DFT results

Na2FeReO6 (R-3) / r2SCAN+U / mean electron effective mass: 1.30 m_e
CaPdAuGa2 (P4/nmm) / r2SCAN meta-GGA / plasma frequency: 4.67 eV / rms Fermi velocity: 6.19 ×10⁵ m/s / resistivity times mean free path: 15.5 ×10⁻¹⁶ Ω m² / lowest plasma frequency: 3.01 eV / highest plasma frequency: 5.31 eV / resistivity times mean free path along best axis: 11.9 ×10⁻¹⁶ Ω m²
La6AgAu (I4/mmm) / r2SCAN meta-GGA / states at the Fermi level per eV per atom of its element (La 5d): 0.90 / states at the Fermi level per eV per atom of its element (La 4f): 0.10 / states at the Fermi level per eV per atom of its element (Ag 4d): 0.050 / states at the Fermi level per eV per atom of its element (Au 5d): 0.085
MoFe3Ir12 (P4/mmm) / r2SCAN meta-GGA / volume: 14 Å³/atom
Fe5Zn (Cmmm) / r2SCAN meta-GGA / log moment slope with log volume: 0.59 / hydrostatic bulk modulus: 159 GPa
Ni2IrSb6 (P-31m) / r2SCAN meta-GGA / resistivity times mean free path along worst axis: 39.2 ×10⁻¹⁶ Ω m²
CaAgSn2 (Cmcm) / r2SCAN meta-GGA / field gradient Vzz (Sn): -10.9 ×10²¹ V/m² / field gradient's asymmetry (Sn): 0.95
TbErAc2O6 (P21/c) / r2SCAN meta-GGA / formation energy: -3.8 eV/atom
FePt3 (Cmmm) / r2SCAN meta-GGA / mean interband ε2 from 800 to 2500 nm: 50
LiAcUO5 (C2/c) / r2SCAN meta-GGA / energy above hull: 27 meV/atom / cohesive energy: 6.38 eV/atom / density: 7.62 g/cm³ / formation energy with spin-orbit coupling: -3.317 eV/atom
BaMn2Se3 (Cmcm) / r2SCAN+rVV10 / mean Bader charge (Ba): 1.45 e / mean Bader charge (Mn): 1.10 e / mean Bader charge (Se): -1.22 e
RhPt3B2 (Pm) / r2SCAN meta-GGA (remark: metallic, and in good metals electrons carry most of the heat) / bulk over shear modulus: 5.31 / longitudinal sound speed: 4.48 km/s / transverse sound speed: 1.74 km/s / mean sound speed: 1.97 km/s / Debye temperature: 251 K / minimum lattice thermal conductivity: 0.81 W/(m K)